| Crystal | Symmetry | Case | Functional | Remark | Electronic DOS in a window of about ±0.4 eV centered on the Fermi energy [states/eV per atom] |
|---|---|---|---|---|---|
| V3Pd2 | I4/mmm, tetragonal | O_i^{0} defect, 25 atoms per supercell | OFR2 | - | 0.859 |
| A15 V3Pd | Pm-3n, cubic | - | HSE12s | - | 0.820 |
| Nb2PtSi2 | C2/m, monoclinic | v_Pt^{0} defect, 30 atoms per supercell | PBEsol | doubtful: the average over energy may be far from the value at the Fermi level itself, and can even change the other way | 0.430 |
| Ba2AuGa3Ge4 | P-4m2 | neutral Ga vacancy (4-fold site), 30-atom cell | r2SCAN+SOC | - | 0.321 |